DFT results

- NiPt2Fe (P4/mmm): optB86b-vdW calculated band gap 0.00 eV
- 4H-silicon carbide (P6_3mc), uniaxial strain ε = -2% along [11-20]: HSE03 calculated band gap 2.73 eV [experiment: unstrained SiC (4H, P63mc): band gap 3.23 eV (approximate)]
- C40 chromium disilicide, -2.25% biaxial strain parallel to (0001): r²SCAN lowest optical phonon at the zone centre (negative if imaginary) 214.4 cm⁻¹
- HfPb5C3Ge3 (P3m1), at 2 GPa: PBE density of states within about 0.4 eV of the Fermi level 0.458 states/eV per atom